* tin oxide SnO [P2₁2₁2₁, orthorhombic], (010)-oriented surface, film thickness 13.6 Å: MACE-MPA-0 (machine-learned potential) γ_surf 0.46 J/m^2